Calculated properties

formula, system, method, remark, C_Q(¹⁷O) [MHz]
glassy InGaZnO4, "O atom (bonded to 1 In and 3 Zn at 1.94 to 2.20 Å), pristine, quenched model 5", LAK on r²SCAN geometries, such values missed their lab check; a learned potential made the glass, 3.24